| crystal | space group | case | theory | result | observed |
|---|---|---|---|---|---|
| AgReO4 | I41cd | - | r²SCAN | VRH shear modulus G 8.78 GPa; Hill-averaged Young's modulus 23.99 GPa; elastic stiffness coefficient c11 38.93 GPa; elastic stiffness coefficient c12 15.87 GPa; elastic stiffness coefficient c13 29.54 GPa | - |
| Nb2CuAl3 | R-3m | - | N12 | VRH shear modulus G 149.5 GPa; Hill-averaged Young's modulus 343.6 GPa; elastic stiffness coefficient c11 354.8 GPa; elastic stiffness coefficient c12 43.25 GPa; elastic stiffness coefficient c13 75.10 GPa; elastic stiffness coefficient c33 374.8 GPa | - |
| trigonal Cu6 In1 La2 | P-3m1, trigonal | - | PET-MAD-S 1.6 (machine-learned potential) | VRH shear modulus G 17.36 GPa; Hill-averaged Young's modulus 48.35 GPa; elastic stiffness coefficient c11 87.84 GPa; elastic stiffness coefficient c12 63.34 GPa; elastic stiffness coefficient c13 70.43 GPa; elastic stiffness coefficient c33 96.37 GPa | - |
| Cd2Zn2Hg2S3Se3 | P1 | P1 order with 75% unlike pairs | Stillinger-Weber (force field) | VRH shear modulus G 29.20 GPa; Hill-averaged Young's modulus 76.09 GPa; highest Γ-point phonon frequency of the simulation cell 417.2 cm⁻¹; energy relative to the Cm ordering -5.314 meV per atom; ν_VRH 0.303; vL (polycrystal) 4.107 km/s | - |
| CaBi2GeO6 | R3 | - | SevenNet-0 (machine-learned potential) | VRH shear modulus G 27.66 GPa; Hill-averaged Young's modulus 74.72 GPa; elastic stiffness coefficient c11 150.7 GPa; elastic stiffness coefficient c12 106.4 GPa; elastic stiffness coefficient c13 42.04 GPa; elastic stiffness coefficient c33 106.8 GPa | - |
| cubic Ga12 Nb1 | Im-3, cubic | - | PET-OMat-S (machine-learned potential) | VRH shear modulus G 16.39 GPa; Hill-averaged Young's modulus 45.26 GPa; elastic stiffness coefficient c11 82.54 GPa; elastic stiffness coefficient c12 53.77 GPa; elastic stiffness coefficient c44 17.88 GPa; ν_VRH 0.381 | - |
| tetragonal Hg2 Mg1 Se5 Zn2 | I-4m2, tetragonal | - | PET-OMAD-S (machine-learned potential) | VRH shear modulus G 17.41 GPa; Hill-averaged Young's modulus 47.15 GPa; elastic stiffness coefficient c11 83.38 GPa; elastic stiffness coefficient c12 30.32 GPa; elastic stiffness coefficient c13 47.09 GPa; elastic stiffness coefficient c33 68.10 GPa | - |
| orthorhombic Ir1 Pd4 Ru1 Si3 | Amm2, orthorhombic | - | MACE-MPA-0 (machine-learned potential) | VRH shear modulus G 63.36 GPa; Hill-averaged Young's modulus 171.8 GPa; ν_VRH 0.356; vL (polycrystal) 5.208 km/s; polycrystalline transverse sound velocity 2.464 km/s; ΘD (elastic) 340.9 K | - |
| RbCsSc2S4 | P-6m2 | - | PET-MAD-S 1.6+D3(BJ) (machine-learned potential) | VRH shear modulus G 32.80 GPa; Hill-averaged Young's modulus 81.42 GPa; elastic stiffness coefficient c11 95.67 GPa; elastic stiffness coefficient c12 31.33 GPa; elastic stiffness coefficient c13 27.28 GPa; elastic stiffness coefficient c33 109.5 GPa | - |
| AlB5N3P3 | Cm | - | PET-OMAD-S (machine-learned potential) | VRH shear modulus G 137.4 GPa; Hill-averaged Young's modulus 327.6 GPa; ν_VRH 0.192; vL (polycrystal) 10.59 km/s; polycrystalline transverse sound velocity 6.537 km/s; ΘD (elastic) 1021 K | - |
| hexagonal Pt3 Ta4 | P6/mmm, hexagonal | - | MACE-MPA-0 (machine-learned potential) | VRH shear modulus G 96.64 GPa; Hill-averaged Young's modulus 257.8 GPa; elastic stiffness coefficient c11 443.5 GPa; elastic stiffness coefficient c12 200.1 GPa; elastic stiffness coefficient c13 143.2 GPa; elastic stiffness coefficient c33 466.1 GPa | - |
| Ti6Mo7 | R-3m | - | MACE-MPA-0 (machine-learned potential) | VRH shear modulus G 39.35 GPa; Hill-averaged Young's modulus 109.2 GPa; elastic stiffness coefficient c11 240.4 GPa; elastic stiffness coefficient c12 156.2 GPa; elastic stiffness coefficient c13 109.3 GPa; elastic stiffness coefficient c33 230.3 GPa | - |
| monoclinic Ag2 Cd1 Ge1 S3 Se1 | Cm, monoclinic | - | GGA-PBEsol | VRH shear modulus G 16.88 GPa; Hill-averaged Young's modulus 46.41 GPa; ν_VRH 0.374; vL (polycrystal) 4.024 km/s; polycrystalline transverse sound velocity 1.804 km/s | - |
| tetragonal Au1 Ga1 Sr1 Zn2 | I4mm, tetragonal | - | PET-OMat-S (machine-learned potential) | VRH shear modulus G 19.07 GPa; Hill-averaged Young's modulus 51.38 GPa; elastic stiffness coefficient c11 87.32 GPa; elastic stiffness coefficient c12 31.34 GPa; elastic stiffness coefficient c13 47.02 GPa; elastic stiffness coefficient c33 80.49 GPa | - |
| cubic F6 Ga1 Li1 Tl2 | Fm-3m, cubic | - | GGA-PBEsol | VRH shear modulus G 13.90 GPa; Hill-averaged Young's modulus 38.27 GPa; elastic stiffness coefficient c11 56.21 GPa; elastic stiffness coefficient c12 49.26 GPa; elastic stiffness coefficient c44 31.59 GPa | - |
| cubic Co1 Ge1 Hf1 Li1 | F-43m, cubic | - | MACE-MPA-0 (machine-learned potential) | VRH shear modulus G 87.23 GPa; Hill-averaged Young's modulus 221.5 GPa; elastic stiffness coefficient c11 234.3 GPa; elastic stiffness coefficient c12 123.1 GPa; elastic stiffness coefficient c44 118.0 GPa; ν_VRH 0.270 | - |
| rhombohedral Mg6 S1 Se6 Sn1 | R3m, rhombohedral | - | GGA-PBEsol | VRH shear modulus G 40.07 GPa; Hill-averaged Young's modulus 99.63 GPa; elastic stiffness coefficient c11 112.9 GPa; elastic stiffness coefficient c12 37.54 GPa; elastic stiffness coefficient c13 40.71 GPa | - |
| Hf3PbC2 | P63/mmc | - | PET-MAD-S 1.6 (machine-learned potential) | VRH shear modulus G 102.1 GPa; Hill-averaged Young's modulus 249.6 GPa; elastic stiffness coefficient c11 293.5 GPa; elastic stiffness coefficient c12 78.03 GPa; elastic stiffness coefficient c13 80.65 GPa; elastic stiffness coefficient c33 281.5 GPa | - |
| cubic Ge7 Sn1 | P-43m, cubic | - | MACE-MPA-0 (machine-learned potential) | VRH shear modulus G 32.60 GPa; Hill-averaged Young's modulus 83.71 GPa; elastic stiffness coefficient c11 95.05 GPa; elastic stiffness coefficient c12 49.40 GPa; elastic stiffness coefficient c44 41.39 GPa; ν_VRH 0.284 | - |
| tetragonal Ge4 Mn1 Rh2 | P4/mmm, tetragonal | - | SevenNet-l3i5 (machine-learned potential) | VRH shear modulus G 13.93 GPa; Hill-averaged Young's modulus 39.75 GPa; elastic stiffness coefficient c11 127.9 GPa; elastic stiffness coefficient c12 71.39 GPa; elastic stiffness coefficient c13 82.63 GPa; elastic stiffness coefficient c33 97.33 GPa | - |
| CdAl2GeO6 | P-3m1 | - | MACE-MPA-0+D3(BJ) (machine-learned potential) | VRH shear modulus G 61.63 GPa; Hill-averaged Young's modulus 159.1 GPa; elastic stiffness coefficient c11 276.3 GPa; elastic stiffness coefficient c12 129.6 GPa; elastic stiffness coefficient c13 86.35 GPa; elastic stiffness coefficient c33 118.4 GPa | - |
| C18H10Cl2O2Se2 | P-1 | - | MACE-MPA-0+D3(BJ) (machine-learned potential) | VRH shear modulus G 5.44 GPa; Hill-averaged Young's modulus 14.83 GPa; ν_VRH 0.363 | - |
| HfCo2Ni2In3 | P-4m2 | - | MACE-MPA-0 (machine-learned potential) | VRH shear modulus G 50.90 GPa; Hill-averaged Young's modulus 135.4 GPa; elastic stiffness coefficient c11 220.8 GPa; elastic stiffness coefficient c12 61.70 GPa; elastic stiffness coefficient c13 117.0 GPa; elastic stiffness coefficient c33 162.2 GPa | - |
| Sc3Au2Al4 | C2/m | - | SevenNet-0 (machine-learned potential) | VRH shear modulus G 27.61 GPa; Hill-averaged Young's modulus 74.38 GPa; ν_VRH 0.347; vL (polycrystal) 4.295 km/s; polycrystalline transverse sound velocity 2.079 km/s; ΘD (elastic) 263.6 K | - |
| trigonal S2 Se4 Ti1 Zr2 | P3m1, trigonal | at 0.5 GPa | rVV10 | VRH shear modulus G 23.97 GPa; Hill-averaged Young's modulus 59.97 GPa; elastic stiffness coefficient c11 111.8 GPa; elastic stiffness coefficient c12 27.32 GPa; elastic stiffness coefficient c13 15.72 GPa; elastic stiffness coefficient c33 50.09 GPa | - |
| CrRh2 | Cm | - | MACE-MPA-0 (machine-learned potential) | VRH shear modulus G 118.6 GPa; Hill-averaged Young's modulus 298.6 GPa; ν_VRH 0.259; vL (polycrystal) 5.867 km/s; polycrystalline transverse sound velocity 3.346 km/s; ΘD (elastic) 465.3 K | - |
| rhombohedral Co1 Ni5 Pt1 | R3m, rhombohedral | - | EAM (force field) | VRH shear modulus G 69.09 GPa; Hill-averaged Young's modulus 183.7 GPa; elastic stiffness coefficient c11 293.9 GPa; elastic stiffness coefficient c12 135.8 GPa; elastic stiffness coefficient c13 113.0 GPa; elastic stiffness coefficient c33 303.5 GPa | - |
| trigonal Cd2 Hg1 S2 Se1 | P3m1, trigonal | - | MACE-MPA-0 (machine-learned potential) | VRH shear modulus G 12.85 GPa; Hill-averaged Young's modulus 35.25 GPa; elastic stiffness coefficient c11 68.08 GPa; elastic stiffness coefficient c12 36.22 GPa; elastic stiffness coefficient c13 32.33 GPa; elastic stiffness coefficient c33 73.30 GPa | - |
| orthorhombic Al2 Ni1 Pt4 Ru3 | Amm2, orthorhombic | - | MACE-MPA-0 (machine-learned potential) | VRH shear modulus G 94.91 GPa; Hill-averaged Young's modulus 250.3 GPa; ν_VRH 0.319; vL (polycrystal) 5.049 km/s; polycrystalline transverse sound velocity 2.604 km/s; ΘD (elastic) 358.6 K | - |
| Ca2AuO2Cl | R-3m | - | LDA | VRH shear modulus G 23.71 GPa; Hill-averaged Young's modulus 64.32 GPa; elastic stiffness coefficient c11 112.0 GPa; elastic stiffness coefficient c12 61.87 GPa; elastic stiffness coefficient c13 49.03 GPa | - |
| rock-salt SrO | - | - | r²SCAN | VRH shear modulus G 59.95 GPa; Hill-averaged Young's modulus 148.2 GPa; elastic stiffness coefficient c11 185.0 GPa; elastic stiffness coefficient c12 47.93 GPa; elastic stiffness coefficient c44 54.81 GPa | shear modulus = 59 GPa (rocksalt), Young's modulus = 142.3 GPa (300 K, Hill average of single-crystal elastic constants), C11 = 160.1 GPa (cubic, single crystal, 300 K), C12 = 42.5 GPa (single crystal, 240 K), C44 = 59 GPa (cubic, single crystal, 300 K) |
| YScInN3 | Imm2 | - | PET-OMAD-S+D3(BJ) (machine-learned potential) | VRH shear modulus G 108.6 GPa; Hill-averaged Young's modulus 272.4 GPa; ν_VRH 0.254; vL (polycrystal) 7.120 km/s; polycrystalline transverse sound velocity 4.089 km/s; ΘD (elastic) 584.4 K | - |